With OFR2, we obtain for a P(O) center (site 3 of 4) in hexagonal YGaO3 [No. 185] (1 in 18) a net spin magnetisation per cell of 1 μ_B and a largest local magnetic moment (spin contribution) of 0.254 μ_B.